Computed values

| Formula | Case | Functional | Remark | Result |
|---|---|---|---|---|
| HI adsorbed on Si(100)-(2×1), with one OH and one H on each dimer, and every OH on the same side of the row | coverage 0.85 per nm², intact | r2SCAN+rVV10 | at best metastable, as a reacted form is lower in r2SCAN+rVV10 | net Bader charge on the adsorbate 0.04 e; vacuum level shift on adsorption 0.01 eV |
| bare α-Al2O3(0001) | surface Al atom (bonded to 3 O, and to O of the adsorbate; 0.5 Å above the adsorbate-free surface's top heavy atom) beside intact adsorbed CO2, coverage 0.73 per nm² | r2SCAN on r2SCAN+rVV10 geometries | - | Bader charge of Al (ground state) 2.48 e; Bader charge of Al (with the core hole, counting its charge) 2.93 e |
| a-InGaZnO₄ model prepared by cooling at 3 K/ps | In atom (bonded to 5 O at 2.05 to 2.27 Å), defect-free, quenched sample 8 | LAK on r2SCAN geometries | such values missed their lab check, which had only other elements; a learned potential made the glass | quadrupole coupling C_Q of ¹¹⁵In 379 MHz |
| isolated system of one neutral carbon atom and one neutral palladium atom | lowest electronic state found, head-on collision, by centre-of-mass energy | scalar-relativistic MP2 | not checked against measurements | distance of closest approach (at 1000 eV) 0.4085 Å; distance of closest approach (at 3000 eV) 0.2636 Å |